Calculated properties

Calculations on Si self-diffusion along the Σ11 (113)[1-10] symmetric tilt grain boundary in diamond-cubic Si (charge state of the defect: 0) with DFT-PBEsol (remark: not checked against measurements; not relaxed in its magnetic state) yield a V_Si migration barrier along [1-10] of 1.20 eV and a V_Si migration barrier along [33-2] of 1.20 eV.